First-principles data

fluorine-functionalized amorphous HfO<sub>2</sub> at a coverage of 6.7 F/nm², reaction MoCl5 → MoCl4* + Cl*, supercell area of 1.19 nm² by r2SCAN+rVV10 (remark: not checked against measurements; one patch of a glass that a learned potential made; the slab has a lower form) → reaction energy with the products still adsorbed and the surface annealed, referenced to the separated reactants -2.21 eV